Simulation summary

crystal, space group, system, method, remark, E_f [eV]
Ti4Co7Ge6, "Im-3m, #229", "Co_Ti⁰ center, 34-atom cell, from the pure elements", DFT-LDA, -, 2.39
ordered WS1.5Te0.5, "Imm2, #44", "S_W⁰ center (site 3 of 3), 24-atom cell, from the pure elements", PBE+D3(BJ), -, 5.18
ordered Si0.5Ge0.5, "R3m, #160", "V_Ge⁰ center (next to 1 Ge and 3 Si), under +2.4% of biaxial strain in the (0001) plane ({111} on the underlying cubic axes), 32-atom cell, Si-rich", r²SCAN, doubtful: it includes the strain energy of another functional's geometry, 4.03
TaWS3Te, "P3m1, #156", "Te_W⁰ center, 24-atom cell, from the pure elements", PET-OMat-S (machine-learned potential), doubtful: it includes the strain energy of another functional's geometry, 4.27
ordered Sc0.25In0.5Al0.25N, "C2/m, #12", "N_i⁰ center, 32-atom cell, from the pure elements", MACE-MPA-0 (machine-learned potential), -, 1.92
Mo3SnS8, P-6m2, "neutral S vacancy (site 1 of 4), 36-atom cell, from the pure elements", rev-vdW-DF2, -, 3.48
ordered Sn0.25Si0.75, "Pmn2_1, #31", "V_Si⁰ center (next to 4 Si), 32-atom cell, Sn-rich", GGA-PBEsol, -, 1.85
Ba2TiSnO6, "Amm2, #38", "V_O⁰ center (next to 1 Sn and 1 Ti), 40-atom cell, from the pure elements", MACE-MPA-0+D3(BJ) (machine-learned potential), -, 4.06